## amorphous In-Ga-Zn oxide (In:Ga:Zn = 3:2:1), O atom (neighbours Zn at 1.93 Å (which has 4 O), Zn at 1.96 Å (5 O), Zn at 1.97 Å (4 O), In at 2.08 Å (5 O)), defect-free, quenched sample 3, 1 eV broadening, energy scale calibrated to ZnO's measured peak
r2SCAN with half a core hole results
remark: not checked against measurements; a learned potential made the glass
peak cross-section of the O K-edge absorption (1st of 3 peaks): 1.13 Mb
peak cross-section of the O K-edge absorption (2nd of 3 peaks): 0.98 Mb
peak cross-section of the O K-edge absorption (3rd of 3 peaks): 0.41 Mb

## amorphous In-Ga-Zn-O (In:Ga:Zn = 1:1:2), O atom (neighbours Ga at 1.89 Å (which has 5 O), Zn at 2.05 Å (4 O), Zn at 2.15 Å (4 O), In at 2.16 Å (5 O)), quenched structure 5, no defects, broadening of 1 eV, energy axis shifted so the ZnO peak matches experiment
r2SCAN with half a core hole results
remark: not checked against measurements; a learned potential made the glass
peak cross-section of the O K-edge absorption (1st of 2 peaks): 1.27 Mb
peak cross-section of the O K-edge absorption (2nd of 2 peaks): 0.90 Mb

## amorphous ternary oxide containing indium and zinc in a mole ratio of 5 to 1, O atom (neighbours Zn at 2.00 Å (which has 5 O), Zn at 2.02 Å (4 O), Zn at 2.16 Å (5 O), In at 2.18 Å (5 O); 2.75 Å from the defect) at an O vacancy (charge 0; the missing O was bonded to 3 In; nearest metals In at 1.8 Å, In at 1.9 Å, In at 2.2 Å, Zn at 3.4 Å and Zn at 3.5 Å), broadening width 1 eV, energies corrected to reproduce the experimental peak in ZnO
LAK with a full core hole on r2SCAN geometries results
remark: not checked against measurements; a learned potential made the glass; it may ionize in a larger cell; includes a lasting rearrangement of the glass
peak cross-section of the O K-edge absorption (1st of 3 peaks): 1.07 Mb
peak cross-section of the O K-edge absorption (2nd of 3 peaks): 0.82 Mb
peak cross-section of the O K-edge absorption (3rd of 3 peaks): 0.52 Mb

## amorphous In-Ga oxide (In:Ga = 1:2), O atom (neighbours Ga at 1.92 Å (which has 4 O), In at 2.11 Å (5 O), In at 2.14 Å (6 O), Ga at 2.23 Å (6 O)), defect-free, quenched sample 2, 1 eV broadening, energy scale calibrated to ZnO's measured peak
r2SCAN with a full core hole results
remark: not checked against measurements; a learned potential made the glass
peak cross-section of the O K-edge absorption (1st of 3 peaks): 1.10 Mb
peak cross-section of the O K-edge absorption (2nd of 3 peaks): 1.12 Mb
peak cross-section of the O K-edge absorption (3rd of 3 peaks): 0.39 Mb

## amorphous ternary oxide containing indium and zinc in a mole ratio of 1 to 5, O atom (neighbours Zn at 1.89 Å (which has 4 O), Zn at 1.96 Å (4 O), Zn at 2.00 Å (5 O), Zn at 2.18 Å (5 O)), quenched structure 4, no defects, broadening of 1 eV, energy axis shifted so the ZnO peak matches experiment
r2SCAN with half a core hole results
remark: not checked against measurements; a learned potential made the glass
peak cross-section of the O K-edge absorption (1st of 3 peaks): 1.01 Mb
peak cross-section of the O K-edge absorption (2nd of 3 peaks): 1.18 Mb
peak cross-section of the O K-edge absorption (3rd of 3 peaks): 0.53 Mb

## amorphous In-Zn oxide (In:Zn = 1:2), O atom (neighbours Zn at 1.94 Å (which has 4 O), Zn at 1.97 Å (3 O), Zn at 2.07 Å (4 O), Zn at 2.17 Å (5 O); 2.73 Å from the defect) at an O vacancy (charge +2; the missing O was bonded to 1 In and 3 Zn; nearest metals Zn at 2.0 Å, Zn at 2.2 Å, In at 2.4 Å, Zn at 2.7 Å and Zn at 3.3 Å), 1 eV broadening, energy scale calibrated to ZnO's measured peak
r2SCAN with a full core hole results
remark: not checked against measurements; a learned potential made the glass; includes a lasting rearrangement of the glass
peak cross-section of the O K-edge absorption (1st of 3 peaks): 0.89 Mb
peak cross-section of the O K-edge absorption (2nd of 3 peaks): 0.59 Mb
peak cross-section of the O K-edge absorption (3rd of 3 peaks): 0.80 Mb

## amorphous In-Ga-Zn-O (In:Ga:Zn = 3:1:1), O atom (neighbours In at 2.06 Å (which has 6 O), In at 2.07 Å (5 O), In at 2.14 Å (5 O)), quenched structure 6, no defects, broadening of 1 eV, energy axis shifted so the ZnO peak matches experiment
LAK with a full core hole on r2SCAN geometries results
remark: not checked against measurements; a learned potential made the glass
peak cross-section of the O K-edge absorption (1st of 3 peaks): 1.04 Mb
peak cross-section of the O K-edge absorption (2nd of 3 peaks): 0.48 Mb
peak cross-section of the O K-edge absorption (3rd of 3 peaks): 0.53 Mb

## amorphous In-Ga-Zn oxide (In:Ga:Zn = 5:1:6), O atom (neighbours Zn at 1.98 Å (which has 5 O), Zn at 2.03 Å (4 O), In at 2.18 Å (6 O), In at 2.25 Å (6 O)), defect-free, quenched sample 7, 1 eV broadening, energy scale calibrated to ZnO's measured peak
r2SCAN with a full core hole results
remark: not checked against measurements; a learned potential made the glass
peak cross-section of the O K-edge absorption (1st of 3 peaks): 1.17 Mb
peak cross-section of the O K-edge absorption (2nd of 3 peaks): 0.88 Mb
peak cross-section of the O K-edge absorption (3rd of 3 peaks): 0.47 Mb